Calculated properties

Task: estimate the PBEsol result for scotlandite (lead sulfite) ([010], [100] shear strain component = +2.4%).
Answer: theoretical bandgap 3.26 eV

Q: What does PBEsol give for W2FeB2 (P4/mbm) (+1.5% uniaxial strain along [001], other dimensions held)?
A: The DOS within ~0.2 eV of EF is 0.518 states/eV per atom, the spin polarization near EF is -43.81 %, the largest single-site spin moment (m_max) is 1.532 Bohr magnetons, the orbital moment of the most magnetic element is 0.108 Bohr magnetons, the strain energy Es is 3.663 meV per atom and the uniaxial tensile stress (negative in compression) is 7.474 GPa.

Q: What does PBEsol give for rhombohedral Ga3Al2P4Sb (R3m) (-2.25% biaxial strain parallel to (11-20), zero out-of-plane strain)?
A: The strain energy Es is 12.79 meV per atom and the half-trace of the in-plane stress tensor (compression negative) is -4.340 GPa.

Q: What does rVV10 give for triclinic CH8N4O4Se (P-1) (lattice fixed to that of CH8N4O4S)?
A: The conduction-band effective mass is 1.07 m_0.

Task: estimate the HSE06 result for Cu2In3Bi2 (C2/m) (on the lattice of Cu2In3Sn2).
Answer: theoretical bandgap 0.00 eV

Q: What does r2SCAN give for triclinic C14H14N4Se6 (P-1) (remark: doubtful: it includes the strain energy of another functional's geometry)?
A: The formation energy from the elements is 0.05 eV atom⁻¹.

Experimentally, Se (P3221) has a = 4.364, c = 4.959 Å (trigonal (A8)) and a density of 4.8 g/cm³ (hexagonal, 300 K).
Q: What does r2SCAN+D3(BJ) give for trigonal selenium (P3_221)?
A: The unit-cell parameter a is 4.317 Å, the unit-cell edge length c is 5.021 Å, the density is 4.854 g/cc, the mean nearest-neighbour distance is 2.384 Å and the smallest separation between any selenium atom and another atom is 2.384 Å.

Measurements on PbS (Fm-3m) find a density of 7.61 g/cm³ (298 K).
Task: estimate the r2SCAN+rVV10 result for hexagonal lead sulfide (P6_3mc).
Answer: unit-cell parameter a 3.978 Å, unit-cell edge length c 17.19 Å, density 6.745 g/cc, mean nearest-neighbour distance 2.682 Å, min. Pb–1NN distance 2.682 Å and distance from lead to the furthest atom in its first coordination sphere 2.682 Å

Q: What does r2SCAN-L give for orthorhombic YAu2Zn5 (Immm) (remark: doubtful: it includes the strain energy of another functional's geometry)?
A: The formation energy from the elements is -0.34 eV atom⁻¹.

Q: What does PBEsol+DMFT give for tetragonal V4WIn3 (P4/mmm)?
A: The maximum long-time d-shell magnetic moment in the paramagnetic phase is 2.146 Bohr magnetons and the max. d-shell μ_inst is 2.782 Bohr magnetons.

Q: What does PBEsol give for monoclinic Li2BaGeS3Se (Cm)?
A: The average volume per atom is 22.8 Å³ per atom.

Task: estimate the r2SCAN result for D022 Pd3In ([100], [001] shear strain component = +3.6%).
Answer: mean nearest-neighbour distance 2.745 Å, min. Pd–1NN distance 2.744 Å and distance from palladium to the furthest atom in its first coordination sphere 2.920 Å

Task: estimate the HSE06 result for monoclinic Sr2Zr3O8 (C2/m) (at a pressure of 12 GPa).
Answer: conduction-band effective mass 1.13 m_0

Q: What does r2SCAN give for tetragonal RuIn3 (P4_2/mnm)?
A: The B0 is 94 GPa.

Task: estimate the PBEsol result for monoclinic Sr2Pt6Si (C2/m).
Answer: average Sr-site bond length (17 nearest neighbors) 3.282 Å

Task: estimate the HSE06 result for monoclinic NaLa2TlSe4 (P2/m).
Answer: theoretical bandgap 2.08 eV